DFT results

Formula & Symmetry & Case & Functional & Remark & Result \\
\hline
LaVSn & P4/nmm & - & r2SCAN with spin–orbit coupling & - & m$_L$(La) with spins along the a direction -0.014 μ_B \\
CoLaMnO$_7$Sr$_2$ & Cm, No. 8 & - & r²SCAN & - & Curie–Weiss temperature 141 K \\
Sr3Ag2Sc2O5S2 & I4/mmm & - & r2SCAN with spin–orbit coupling & - & intrinsic conductivity per unit relaxation time (σ/τ) at T = 900 K 5.8e-05 ×10¹⁸ per Ω m s \\
AlHgInTe$_4$ & I$\bar{4}$, No. 82 & - & r2SCAN+rVV10 & - & electric field gradient V$_{zz}$ at Hg 3.03 ×10²¹ V/m²; (V$_{xx}$ − V$_{yy}$)/V$_{zz}$ at the Hg site 0.00; abs(C$_Q$) for Hg 28.4 MHz; Hg NQR frequency ν$_{NQR}$ (highest line) 14.2 MHz \\
CaPtZnGe2 & I-4m2 & - & r²SCAN & - & electric field gradient V$_{zz}$ at Pt -2.89 ×10²¹ V/m²; (V$_{xx}$ − V$_{yy}$)/V$_{zz}$ at the Pt site 0.00 \\
Al$_2$Au$_2$Sn & P6$_3$/mmc, No. 194 & - & r²SCAN & - & lowest plasmon frequency 13.67 eV; hyperbolic bandwidth 0.00 eV \\
In$_{0.875}$Al$_{0.125}$P$_{0.3125}$Sb$_{0.6875}$/Cd$_{0.1875}$Zn$_{0.8125}$Te interface, strained to CdSe$_{0.5}$Te$_{0.5}$ (110) & - & - & HSE06 with spin–orbit coupling & this method failed a lab check: barrier for electrons & conduction band step from In0.875Al0.125P0.3125Sb0.6875 to Cd0.1875Zn0.8125Te 0.717 eV \\
MgTi2Se4 & C2/m & - & r2SCAN with spin–orbit coupling & - & Ti orbital magnetic moment (spin quantization axis along [−0.17 0 1]) -0.023 μ_B \\
HfZr3O8 & I-42m & N on O's site, site 8i at 0.25 0.25 0.85, in the growth that favours it most & r2SCAN with HSE06 band edges & further charges may be stable & defect formation energy with E$_F$ halfway between the VBM and CBM 1.36 eV \\
AuGa$_4$S$_7$ & Pmn2$_1$, No. 31 & - & r2SCAN+rVV10 & - & electric field gradient V$_{zz}$ at Au -32.1 ×10²¹ V/m²; (V$_{xx}$ − V$_{yy}$)/V$_{zz}$ at the Au site 0.90; abs(C$_Q$) for Au 425 MHz; Au NQR frequency ν$_{NQR}$ (highest line) 240 MHz \\
MgPa$_2$Rb$_2$Te$_6$ & C2/m, No. 12 & - & r2SCAN+rVV10 & - & average Bader volume per Rb atom 30.7 Å^3; average Bader volume per Mg atom 7.2 Å^3; average Bader volume per Pa atom 23.3 Å^3; average Bader volume per Te atom 50.5 Å^3 \\
PtZn$_2$Zr & Cmcm, No. 63 & - & r²SCAN & - & electric field gradient V$_{zz}$ at Pt -11.8 ×10²¹ V/m²; (V$_{xx}$ − V$_{yy}$)/V$_{zz}$ at the Pt site 0.20 \\
Hf$_3$N$_2$O$_3$ & Cm, No. 8 & point defect Nb$_{Hf}$, 2a (0.05, 0, 0.68), allowed μ$_i$ giving the lowest defect ΔH$_f$ & r2SCAN with HSE06 band edges & - & energy of formation for net charge +1 with the electron chemical potential at the VBM -1.41 eV; energy of formation for net charge 0 with the electron chemical potential at the VBM 1.76 eV; energy of formation for net charge -1 with the electron chemical potential at the VBM 5.25 eV; energy of formation for net charge -2 with the electron chemical potential at the VBM 9.37 eV; energy of formation for net charge -3 with the electron chemical potential at the VBM 13.19 eV \\
N$_{12}$OP$_6$Zn$_4$ & I$\bar{4}$3m, No. 217 & calculated at 300 K & r²SCAN & - & ω at 50% κ$_{ph}$ accumulation 69 cm^-1; ω at 90% κ$_{ph}$ accumulation 119 cm^-1 \\
BCa$_2$HN$_2$ & Pnma, No. 62 & p-type carriers & r2SCAN with spin–orbit coupling & - & maximum PF/τ at 300 K with a Seebeck coefficient of at least 100 μV/K in magnitude 11 ×10¹⁰ W/(m K² s) \\
CFe$_2$LaSi & Cmcm, No. 63 & - & r2SCAN with spin–orbit coupling & - & Fe orbital magnetic moment (spin quantization axis along b) 0.086 μ_B; Si orbital magnetic moment (spin quantization axis along b) -0.004 μ_B; m$_L$(Fe) with spins along the a direction 0.045 μ_B; m$_L$(Si) with spins along the a direction -0.004 μ_B \\